DFT results

r2SCAN+rVV10 gives GeSeBr2 [No. 52] an electron effective mass m* of 0.53 m_e.
r2SCAN gives intermetallic Rh2AuZn8 [No. 12] an average QTAIM atomic volume of Rh of 17.5 Å3, an average QTAIM atomic volume of Au of 21.0 Å3 and an average QTAIM atomic volume of Zn of 12.5 Å3.
r2SCAN+rVV10 predicts that the yttrium aluminum telluride Y3AlTe [No. 12] has a (ρλ)_max (worst transport axis) of 124 ×10⁻¹⁶ Ω m².
r2SCAN gives the calcium platinum germanide Ca2Pt6Ge [No. 12] a Fermi-level DOS including spin-orbit effects of 0.32 per eV per atom.
r2SCAN predicts that VBO4 [No. 82] has a shear elastic modulus of 24.5 GPa, an E-modulus of 52.3 GPa, a Poisson's ratio of 0.07, a calculated density of 2.48 g/cm³, a bulk modulus under hydrostatic loading of 16.4 GPa and a universal elastic anisotropy (AU) of 2.4.
r2SCAN+rVV10 gives K7O2I3 [No. 65] a number of electrons in occupied 3p states per K atom of 6.0, a band center ε_3p − E_VBM of occupied K states of -14.18 eV, a number of electrons in occupied 2p states per O atom of 5.4, a band center ε_2p − E_VBM of occupied O states of -0.51 eV, a number of electrons in occupied 5p states per I atom of 5.7 and a band center ε_5p − E_VBM of occupied I states of -3.63 eV.
r2SCAN shifted to the HSE06 gap predicts that SrAl2O(BO3)2 [No. 167] has a direct absorption onset at α = 1 μm⁻¹ of 6.78 eV, a calculated onset–gap separation (E_onset − E_gap) of 0.35 eV, a direct absorption onset at α = 10 μm⁻¹ of 8.32 eV, a 589 nm absorption coefficient due to k-conserving transitions of 0.00 per μm and an ideal solar cell efficiency for a 0.5 μm thick absorber with direct absorption only of 0.0 %.
r2SCAN gives intermetallic BaRuAl4 [No. 51] an average QTAIM atomic volume of Ba of 28.9 Å3, an average QTAIM atomic volume of Ru of 39.2 Å3 and an average QTAIM atomic volume of Al of 15.7 Å3.